compound; space group; method; result
BiSrO3; P2_1/c, No. 14; HSE06 with spin-orbit coupling; "HSE06 direct–fundamental gap difference including SOC 0.85 eV; SOC-induced band gap narrowing (HSE06) 0.14 eV"
ZnCu2SiSe2S2; P1, No. 1; r2SCAN meta-GGA; magnetic moment 0.0 μB/atom